DFT results

1. Nowotny–Juza ZnLiN(110), ZnLiN-terminated, with ZnLiN beneath, from the bulk band edges: HSE06 E_vac − E_CBM 2.29 eV
2. rhombohedral indium chromium fluoride (InCrF6) (R-3), (01-12)-oriented surface, F-terminated, with 2 F beneath, from the bulk band edges: r2SCAN+U E_vac − E_CBM 5.47 eV
3. tephroite (Mn2SiO4), (100)-oriented surface, Mn-terminated, with 2 O beneath, from the bulk band edges: r2SCAN+U E_vac − E_CBM 1.96 eV
4. triclinic AuSeO3(100) (P-1), O-terminated, with Se and O beneath, from the bulk band edges: r2SCAN+rVV10 E_vac − E_CBM 4.44 eV
5. orthorhombic MnBaO2Se(010) (Cmcm), Se-terminated, with Ba beneath, from the bulk band edges: r2SCAN E_vac − E_CBM 4.61 eV
6. TeO2 (Ima2), (110) surface, ending in O over Te, from the bulk band edges: HSE06 E_vac − E_CBM 2.98 eV
7. orthorhombic GaLaOSe2(010) (Pca21), Se-terminated, with Ga beneath, from the bulk band edges: HSE06 E_vac − E_CBM 4.68 eV
8. BiAsSe3 (R3m), (0001) surface, ending in Se over As, from the bulk band edges: r2SCAN+rVV10 E_vac − E_CBM 5.04 eV
9. rhombohedral BaGeF6(11-20) (R-3m), terminated by 2 F, with BaGeF2 beneath, from the bulk band edges: HSE06 E_vac − E_CBM 2.16 eV
10. Sr3NF3 (Pm-3m), (100) surface, ending in Sr2NF over SrF2, from the bulk band edges: r2SCAN E_vac − E_CBM 0.74 eV
11. fergusonite NbLaO4(010) (C2/c), terminated by 2 O, with La beneath, from the bulk band edges: r2SCAN E_vac − E_CBM 2.83 eV
12. tetragonal barium bismuth oxide (Ba4Bi2O) (I4/mmm), (103)-oriented surface, terminated by a half-occupied layer of Ba, with Bi beneath, from the bulk band edges: HSE06 E_vac − E_CBM 0.99 eV
13. monoclinic WZnO4(011), O-terminated, with Zn beneath, from the bulk band edges: r2SCAN E_vac − E_CBM 3.71 eV
14. orthorhombic Bi2OS2(010) (Cmc21), S-terminated, with Bi beneath, from the bulk band edges: r2SCAN E_vac − E_CBM 3.20 eV
15. spinel ZnY2Se4(100), terminated by a half-occupied layer of Zn, with Y2Se4 beneath, from the bulk band edges: r2SCAN+rVV10 E_vac − E_CBM 5.18 eV
16. LiYW2O8 (P2/c), (100) surface, ending in O over half a plane of Li and O, from the bulk band edges: r2SCAN E_vac − E_CBM 3.52 eV
17. monoclinic strontium copper zirconium sulfide (Sr2Cu2ZrS5) (C2/m), (10-1)-oriented surface, Cu-terminated, with S beneath, from the bulk band edges: r2SCAN E_vac − E_CBM 4.43 eV
18. Cd2GeSiP4 (I-4), (001) surface, ending in half a plane of CdGe over 2 P, from the bulk band edges: HSE06 E_vac − E_CBM 2.86 eV
19. orthorhombic lanthanum hafnium vanadium nitride (La2HfVN5) (Cmc21), (100)-oriented surface, La2HfVN5-terminated, with La2HfVN5 beneath, from the bulk band edges: HSE06 E_vac − E_CBM 2.10 eV
20. orthorhombic barium calcium silicide (BaCaSi) (Pnma), (001)-oriented surface, Ba-terminated, with Si beneath, from the bulk band edges: r2SCAN E_vac − E_CBM 1.71 eV
21. monoclinic indium gallium antimonide (InGa2Sb3) (Cc), (010)-oriented surface, InGaSb-terminated, with Sb beneath, from the bulk band edges: HSE06 E_vac − E_CBM 4.12 eV
22. CdZnSe2 (Pmn21), (100) surface, ending in CdZnSe2 over CdZnSe2, from the bulk band edges: HSE06 E_vac − E_CBM 4.26 eV
23. tetragonal zinc beryllium selenide (Zn3BeSe4) (I-42m), (001)-oriented surface, terminated by a half-occupied layer of Zn, with 2 Se beneath, from the bulk band edges: r2SCAN E_vac − E_CBM 3.13 eV
24. monoclinic calcium copper chromium sulfide (CaCuCrS3) (P21/m), (001)-oriented surface, S-terminated, with S and Cr beneath, from the bulk band edges: r2SCAN E_vac − E_CBM 4.44 eV
25. tetragonal hafnium nickel antimonide (Hf3Ni4Sb4) (I-42m), (100)-oriented surface, terminated by 2 Ni, with Hf3Sb4 beneath, from the bulk band edges: r2SCAN E_vac − E_CBM 3.57 eV
26. monoclinic SmK2P2S7(20-1) (C2), S-terminated, with SmS3 beneath, from the bulk band edges: r2SCAN+rVV10 (remark: 4f levels left out) E_vac − E_CBM 3.12 eV
27. trigonal manganese titanium sulfide (Mn2TiS6) (P-3m1), (0001)-oriented surface, S-terminated, with Mn, S and S beneath, from the bulk band edges: HSE06 E_vac − E_CBM 5.56 eV
28. rock-salt NiO(110), NiO-terminated, with NiO beneath, from the bulk band edges: r2SCAN+U E_vac − E_CBM 2.30 eV [experiment: NiO (Fm-3m): electron affinity = 1.8 eV]
29. monoclinic fergusonite NbLuO4(11-1), O-terminated, with Lu beneath, from the bulk band edges: r2SCAN E_vac − E_CBM 1.96 eV
30. Mn2As2O7 (C2/m), (010) surface, ending in Mn over 2 O, from the bulk band edges: HSE06 E_vac − E_CBM 3.41 eV
31. monoclinic tantalum vanadium oxide (TaVO5) (P21/c), (100)-oriented surface, O-terminated, with V and 2 O beneath, from the bulk band edges: HSE06 E_vac − E_CBM 5.94 eV
32. monoclinic KSm(SO4)2·H2O(100) (P21/c), terminated by O (out of OH), with O (out of SO), S (out of SO), O, H (out of OH) and O beneath, from the bulk band edges: HSE06 (remark: 4f levels left out) E_vac − E_CBM 2.28 eV